Simulation summary

B3LYP run on BaSrTi2O6 (space group P4/mmm) finished: atomic volume = 12.6 Å3/atom